Computed values

MACE-MPA-0 (machine-learned potential) predicts that TiWS₂Se₂ (space group #187) (remark: doubtful: it includes the strain energy of another functional's geometry) has a heat of formation of -0.80 eV/atom.
SevenNet-0+D3(BJ) (machine-learned potential) predicts that YScAl2O6 (space group P-3m1) has a heat of formation of -3.35 eV/atom.
LDA predicts that Sr₂HfTiO₆ (space group #38) (initial space group Cm) (remark: doubtful: it includes the strain energy of another functional's geometry) has a heat of formation of -3.58 eV/atom.
PBEsol gives Ca4CI4 (space group I4/mmm) a heat of formation of -1.08 eV/atom.
rev-vdW-DF2 predicts that Sc₂Se₂Te (space group #166) has a heat of formation of -1.51 eV/atom.
PBE predicts that Ni4SiGe3 (space group Pm) (remark: doubtful: it includes the strain energy of another functional's geometry) has a heat of formation of -0.32 eV/atom.
r2SCAN gives TiTaCoAl (space group #47) (remark: doubtful: it includes the strain energy of another functional's geometry) a heat of formation of -0.18 eV/atom.
SevenNet-0 (machine-learned potential) gives CSnO4 (space group C2) a heat of formation of -1.08 eV/atom.
r2SCAN predicts that CaTeO₃ (space group #11) (remark: doubtful: it includes the strain energy of another functional's geometry) has a heat of formation of -2.10 eV/atom. Experiment gives CaTeO3 (phase not stated) a formation enthalpy of -1123 kJ/mol.
optB88-vdW gives HfZrTiN₃ (space group #156) (remark: doubtful: it includes the strain energy of another functional's geometry) a heat of formation of -1.98 eV/atom.
PBE gives Sr2ZrMnO6 (space group P4/mmm) (remark: not the ground state) a heat of formation of -2.74 eV/atom.
SevenNet-l3i5 (machine-learned potential) gives LaTi₂SbO₆ (space group #8) a heat of formation of -2.61 eV/atom.